Simulation summary

Y3Au4Ga2 [C2/m], (010) surface, 6.8 Å film | r2SCAN | D(E) averaged from about 0.2 eV below to about 0.2 eV above E<sub>F</sub>: 0.549 states/eV per atom
AgMgBa(100) surface [I4/mmm], 11.8 Å film | HSE06 | D(E) averaged from about 0.2 eV below to about 0.2 eV above E<sub>F</sub>: 0.600 states/eV per atom
Ga<sub>4</sub>Ni<sub>2</sub>CoCa(11-20) surface [R-3m], 10.0 Å film | HSE06 | D(E) averaged from about 0.2 eV below to about 0.2 eV above E<sub>F</sub>: 0.482 states/eV per atom
MgZr4Rh5 [P4/mmm] | SOGGA | D(E) averaged from about 0.2 eV below to about 0.2 eV above E<sub>F</sub>: 0.846 states/eV per atom
ZrTiC2 [R-3m], (11-20) surface, 6.4 Å film | LDA | D(E) averaged from about 0.2 eV below to about 0.2 eV above E<sub>F</sub>: 0.212 states/eV per atom
AlZn<sub>2</sub>Cu(100) surface [Pmmn], 8.6 Å film | r²SCAN+rVV10 (remark: doubtful) | D(E) averaged from about 0.2 eV below to about 0.2 eV above E<sub>F</sub>: 0.229 states/eV per atom
Mn<sub>2</sub>Ti<sub>7</sub>(110) surface [C2/m], 11.5 Å film | r²SCAN+rVV10 | D(E) averaged from about 0.2 eV below to about 0.2 eV above E<sub>F</sub>: 0.969 states/eV per atom
Co<sub>2</sub>Sr<sub>3</sub>O<sub>4</sub>Cl<sub>2</sub>(101) surface [I4/mmm], 3.8 Å film | r²SCAN+rVV10 | D(E) averaged from about 0.2 eV below to about 0.2 eV above E<sub>F</sub>: 0.265 states/eV per atom | spin polarisation in the vicinity of the Fermi level: -100 % | largest single-site spin moment (m<sub>max</sub>): 2.419 μ_B